{"formula": "rutile TiO2", "sg": "P42/mnm", "case": "Pd on Ti's site, charge +1, spin 1/2, about C1 symmetry, nucleus: Ti with 6 O at 1.82 to 2.19 Å, 2.19 Å from the atom with the most spin", "xc": "DD-PBE0 on HSE06 geometries", "remark": "hardly checked against measurements for such a metal; a lower, rearranged state exists", "isotropic HFCC of titanium-47 [MHz]": 1.78, "dipolar hyperfine constant T for ⁴⁷Ti (A∥ = a_iso + 2T) [MHz]": -0.10}